Calculated properties

gaseous IrCp(NCMe)⁺, doublet, rearranged, cation of: (acetonitrile)(cyclopentadienyl)iridium by ωB97X-D3(BJ) -> shortest Ir-C distance 2.115 Å, Ir-N distance 2.014 Å